SiC<sub>3</sub> (space group No. 58); r²SCAN+rVV10; variation of reflectance R with polarisation at 1064 nm 71 points